ordered Ga0.4Al0.6As0.8Sb0.2(010) slab (space group No. 44), 8.2 Å film; HISS; calculated smallest direct gap: 1.919 eV
Fe4Pt2Pd3 (space group No. 12); PBEsol; volume: 13 Å³/atom
Ag6Cu (space group No. 148); HSE06 (remark: doubtful: it includes the strain energy of another functional's geometry); formation energy: 0.0 eV/atom
CuSnSbSe3 (space group No. 11), neutral Sb vacancy (V(Sb)), 24-atom cell, from the pure elements; rev-vdW-DF2 (remark: doubtful: it includes the strain energy of another functional's geometry); formation energy: 1.1 eV
Sc2NiAl4Si2(101) slab (space group No. 139), 7.8 Å film; LDA; density of states within about 0.2 eV of the Fermi level: 0.542 states/eV per atom
ordered CdS0.25Se0.5Te0.25 (space group No. 121); PET-OMAD-S (machine-learned potential); shear modulus (Hill average): 14.36 GPa; Young's modulus (Hill average): 39.28 GPa; elastic constant C11: 59.94 GPa; elastic constant C12: 44.01 GPa; elastic constant C13: 44.24 GPa; elastic constant C33: 60.29 GPa
Zr2IrCo (space group No. 166), neutral Ir vacancy (V(Ir)), 32-atom cell, from the pure elements; PBEsol; formation energy: 2.1 eV
YbMn2Ge2 (space group I4/mmm), (100) surface, 7.8 Å film; mBEEF (remark: 4f moments left out); net magnetic moment: 1.2 μB/atom
In2Ga6As2Bi5Sb (space group Fmm2); PET-OMAD-S (machine-learned potential); shear modulus (Hill average): 18.99 GPa; Young's modulus (Hill average): 49.72 GPa; highest zone-centre vibration of the computed cell: 212.6 cm⁻¹; energy of mixing from InGa3AsSb3 and InGa3AsBi3 in the Pmm2 structure: 3.337 meV/atom; Poisson's ratio (Hill average): 0.309; longitudinal speed of sound in a polycrystal: 3.196 km/s
SrCaTi2O6 (space group I-42m), (100) surface, 10.8 Å film; r2SCAN; surface energy: 1.1 J/m2
HfZr3NbN5 (space group No. 160), neutral O interstitial (O(i)), 30-atom cell; SG4; density of states within about 0.4 eV of the Fermi level: 0.306 states/eV per atom
Ca3AuIn3Ge2 (space group No. 157), neutral Au on the In site (Au(In)), 27-atom cell, from the pure elements; HSE06 (remark: doubtful: it includes the strain energy of another functional's geometry); formation energy: -0.2 eV